Calculated properties

CCSD(T)//ωB97X-D3(BJ) run on gas-phase EI fragmentation pathway SbH2Br + e⁻ → SbHBr + H⁺ + 2e⁻ (remark: not checked against measurements) finished: thermochemical threshold E_th(0 K) = 16.28 eV
r2SCAN run on amorphous Ga-Zn oxide (Ga:Zn = 5:1), O atom (bonded to 2 Ga and 1 Zn; 2.91 Å from the defect) at an O vacancy holding one H (charge -1; as H on metal; the missing O was bonded to 2 Ga and 2 Zn; nearest metals Ga at 1.4 Å, Ga at 1.7 Å, Ga at 2.1 Å, Ga at 3.0 Å and Ga at 3.6 Å) (remark: not checked against measurements; a learned potential made the glass; metals trap two of the electrons, and in HSE06 such forms are almost never as stable as charge +1; without the cell's charged background, about 0.2 eV higher per unit of positive charge; with the core hole its sign may differ) finished: initial-state O 1s core-level shift (CLS) from the mean O binding energy in the defect-free film = 0.08 eV, change in the atom's initial-state O 1s binding energy on introducing the defect = -0.10 eV
r2SCAN run on Mo segregated at the Σ5 (210)[001] symmetric tilt grain boundary in fcc Rh, 0.81 nm² per solute atom (remark: not checked against measurements; the host has moments that may be an artifact) finished: ΔE_seg,FS from substitutional bulk Rh, solute in as-cleaved position, negative if bound = 0.27 eV
HSE06 (partly with r2SCAN force constants) + T-matrix run on zinc-blende AlAs (F-43m), In on Al's site, neutral (remark: not checked against measurements) finished: frequency of resonant phonon scattering = 2.0 THz